Computed values

bare TiSi2(001) (C54 phase) vs OH-terminated amorphous HfO2 (6.7 groups/nm²), initial uptake of tetrakis(dimethylamido)hafnium after the inhibitor butanal (100 Pa; a full layer wherever it stays), P_prec = 10 Pa by transition-state theory on optB88-vdW//r²SCAN+rVV10 (no better than guessing on published processes) (remark: r2SCAN+rVV10 missed its lab check on sticking probabilities; first steps on ideal surfaces, not a film's selectivity; one patch of a glass that a learned potential made; the slab has a lower form; this approach missed its lab check on selectivity; uptake on HfO2 is rough; uptake on TiSi2(001) is rough) -> log10 of the uptake rate on TiSi2(001) over that on HfO2 at 150 °C -8.8, log10 of the uptake rate on TiSi2(001) over that on HfO2 at 250 °C -9.2